First-principles data

At the PBE level, Ni [Fm-3m] shows a C12 of 157.7 GPa, a C44 of 132.2 GPa and a largest on-site spin moment of 0.706 μ_B. When it is measured, the C12 is 152 GPa (single crystal, 293 K, adiabatic), the C44 is 124.7 GPa (cubic, single crystal, 298 K) and the ordered moment is 0.6 μB (fcc, for Ni, 0 K, neutron diffraction).